Computed values

Compound & Space group & Case & experiment & Theory & Calculated minimum direct band gap [eV] \\
\hline
Tl4InBr5 & I4/m & (110) surface, 7.3 Å film & - & HSE06 hybrid DFT & 3.049 \\
KSnFBr2 & P2_1/m & - & - & HSE12s & 3.837 \\
BaO & P6_3/mmc & (10-10) surface, 7.8 Å film & bulk BaO (NaCl type, Fm-3m): smallest direct gap = 3.98 eV (single crystal, 2 K, direct gap at X point) & vdW-DF2 & 1.329 \\
ordered PdSe0.5S1.5 & Pc & isolated sheet, 2 layers & - & HSE06 hybrid DFT & 1.959 \\